hydroxylated monoclinic HfO2(001), with 7.6 bridging OH per nm², F atom (bonded to Xe) of intact adsorbed XeF2, coverage 0.95 per nm² by PBEsol ΔSCF on r2SCAN+rVV10 geometries (remark: not checked against measurements; at best metastable, as a reacted form is lower; less sure, as electrons probably drifted into a level that the hole pulls down) => F 1s binding energy shift relative to F bonded to Xe in gas-phase XeF2 -1.28 eV
clean C54 TiSi2(001) surface, F atom (bonded to C; F-C 1.35 Å; one of 2 alike) of intact adsorbed hexafluorobutadiene, coverage 0.64 × 10¹⁴ cm⁻² by RPBE ΔSCF on r2SCAN+rVV10 geometries (remark: not checked against measurements; the thin slab distorts; the surface is metastable, as it has a lower form; at best metastable, as a reacted form is lower) => ΔE_B(F 1s) + Φ(adsorbate-free surface), relative to the average over 2 F bonded to C in gaseous C4F6 -3.28 eV
Si(111):Cl with a single Cl on every topmost Si atom, F atom (bonded to Si of the surface; F-surface Si 1.64 Å) of reacted XeF2 (split into Xe (with no bond to the surface) and 2 × F (on Si)), coverage 0.87 × 10¹⁴ cm⁻² by r2SCAN ΔSCF on r2SCAN+rVV10 geometries (remark: not checked against measurements; other products may be lower) => F 1s binding energy shift relative to F bonded to Xe in gas-phase XeF2 0.25 eV, initial-state component of the F 1s binding energy shift with respect to F bound to Xe in gaseous XeF2 1.92 eV, core-hole screening part of the F 1s CLS relative to F bonded to Xe in an isolated XeF2 molecule -1.67 eV
clean anatase TiO2(101) surface, F atom (bonded to C, and to Ti of the surface; one of 2 alike) of intact adsorbed hexafluorobutadiene, coverage 0.86 × 10¹⁴ cm⁻² by PBEsol ΔSCF on r2SCAN+rVV10 geometries (remark: not checked against measurements; at best metastable, as a reacted form is lower) => ΔE_B(F 1s) relative to gas-phase C4F6, F bonded to C at 1.35 Å -0.51 eV
clean NiSi(010) surface (indexed in Pnma with b as the shortest axis), F atom (in C4F5; bonded to C; F-C 1.40 Å) of reacted hexafluorobutadiene (split into C4F5 (on Ni and Si) and F (on Si)), coverage 0.89 × 10¹⁴ cm⁻² by RPBE ΔSCF on r2SCAN+rVV10 geometries (remark: not checked against measurements; the thin slab distorts; the surface is metastable, as it has a lower form; other products may be lower) => ΔE_B(F 1s) + Φ(adsorbate-free surface), relative to gaseous C4F6 F bonded to C at 1.35 Å -3.99 eV
fluorinated bixbyite In2O3(111) with a bridging fluorine density of 3.4 × 10¹⁴ cm⁻², F atom (in F5Mo; bonded to Mo, and to In of the surface; F-Mo 1.95 Å, F-surface In 2.23 Å) of reacted MoF6 (split into F5MoO (with O from the slab, on In) and F (on In)), coverage 0.56 × 10¹⁴ cm⁻² by r2SCAN ΔSCF on r2SCAN+rVV10 geometries (remark: not checked against measurements; other products may be lower) => F 1s binding energy shift relative to F bonded to Mo in gas-phase MoF6 -1.84 eV, initial-state component of the F 1s binding energy shift with respect to F bound to Mo in gaseous MoF6 -0.85 eV, core-hole screening part of the F 1s CLS relative to F bonded to Mo in an isolated MoF6 molecule -0.99 eV
Ge(100)-(2×1) slab with one OH at the same end of every dimer in a row and one H at the opposite end, F atom (bonded to Ge of the surface) of reacted NF3 (split into F2N (on Ge) and F (on Ge)), coverage 0.78 × 10¹⁴ cm⁻² by r2SCAN ΔSCF on r2SCAN+rVV10 geometries (remark: not checked against measurements; other products may be lower) => F 1s binding energy shift relative to F bonded to N in gas-phase NF3 -5.76 eV, initial-state component of the F 1s binding energy shift with respect to F bound to N in gaseous NF3 -3.26 eV, core-hole screening part of the F 1s CLS relative to F bonded to N in an isolated NF3 molecule -2.50 eV
4H-CSi [P63mc, no. 186], (Sc_Si–F_i) defect complex, 4H polytype, charge 0, on the C site with 4 Si at 1.89 Å and the Si site with 4 C at 1.88 to 1.89 Å, atom: F with 1 C at 1.43 Å and 1 Sc at 1.87 Å, part of the defect by PBEsol ΔSCF on r2SCAN geometries (remark: such values missed their lab check, which had only other elements) => F 1s BE shift referenced to the fluorine-on-carbon defect with charge +1 -0.49 eV